AsF5 (space group I4/m, No. 87), biaxially strained by -1.6% in the (001) plane
functional: PBE+D3
remark: doubtful: it relaxed to a cell whose proportions differ from the given one's by over 8%
energy relative to the unstrained cell: 1.144 meV/atom
mean in-plane stress, positive in tension: -1.010 GPa

In5AlP6 (space group P-4m2, No. 115), +2.4% strain applied along the [001] axis
functional: GFN1-xTB (tight binding)
energy relative to the unstrained cell: 2.170 meV/atom
uniaxial stress, positive in tension: 1.160 GPa

Na2CO3 (space group C2/m, No. 12), biaxially strained by +3.6% in the (100) plane
functional: MACE-MPA-0 (machine-learned potential)
energy relative to the unstrained cell: 8.339 meV/atom
mean in-plane stress, positive in tension: 2.858 GPa

MgZn3O4 (space group Pm, No. 6), +1.5% biaxial strain in (010), no Poisson relaxation
functional: PET-OMAD-S (machine-learned potential)
energy relative to the unstrained cell: 4.923 meV/atom
mean in-plane stress, positive in tension: 4.336 GPa

Ba2Ti2Co2As4O (space group I4/mmm, No. 139), biaxially strained by +1.2% in the (001) plane
functional: CHGNet 0.3.0 (machine-learned potential)
energy relative to the unstrained cell: 1.260 meV/atom
mean in-plane stress, positive in tension: 0.871 GPa

D019 YAl3, biaxially strained by -1.2% in the (0001) plane
functional: LDA
remark: doubtful
energy relative to the unstrained cell: 3.106 meV/atom

CsAuSe (space group Cmcm), +3.6% uniaxial strain along [100], other dimensions held
functional: r2SCAN+D3(BJ)
energy relative to the unstrained cell: 5.021 meV/atom
uniaxial stress, positive in tension: 1.228 GPa

SnSi2Ge3 (space group P3m1), -0.5% biaxial strain in the (0001) plane
functional: GFN1-xTB (tight binding)
energy relative to the unstrained cell: 0.571 meV/atom
mean in-plane stress, positive in tension: -0.677 GPa

CuPt-ordered GaAlAs2 (space group R3m, No. 160), +3% strain applied along the [1-100] axis
functional: LDA
energy relative to the unstrained cell: 7.110 meV/atom
uniaxial stress, positive in tension: 3.421 GPa

Ba2SrIrO6 (space group Fm-3m, No. 225), -2% strain applied along the [001] axis
functional: PET-OMat-S (machine-learned potential)
remark: not the ground state
energy relative to the unstrained cell: 4.346 meV/atom
uniaxial stress, positive in tension: -4.410 GPa

Sn7C (space group P-43m, No. 215), biaxially strained by -3% in the (001) plane
functional: PET-OMat-S (machine-learned potential)
energy relative to the unstrained cell: 8.191 meV/atom
mean in-plane stress, positive in tension: -1.362 GPa

KInClBr (space group P4mm, No. 99), +2% biaxial strain in (100), no Poisson relaxation
functional: PBEsol
energy relative to the unstrained cell: 2.862 meV/atom
mean in-plane stress, positive in tension: 1.040 GPa

ThIr2Si2 (space group P4/nmm), +3% biaxial strain in the (001) plane
functional: SevenNet-0 (machine-learned potential)
energy relative to the unstrained cell: 14.56 meV/atom
mean in-plane stress, positive in tension: 4.127 GPa

BN (space group P6_3/mmc, No. 194), biaxially strained by -0.5% in the (0001) plane
functional: rVV10
energy relative to the unstrained cell: 1.539 meV/atom
mean in-plane stress, positive in tension: -5.374 GPa

gamma-TiCu (space group P4/nmm, No. 129), biaxially strained by +2.25% in the (001) plane
functional: PET-OMAD-S (machine-learned potential)
energy relative to the unstrained cell: 8.970 meV/atom
mean in-plane stress, positive in tension: 4.588 GPa

D022 Mn3Ga (space group I4/mmm, No. 139), +1% strain applied along the [100] axis
functional: PET-OMat-S (machine-learned potential)
energy relative to the unstrained cell: 0.093 meV/atom
uniaxial stress, positive in tension: 0.093 GPa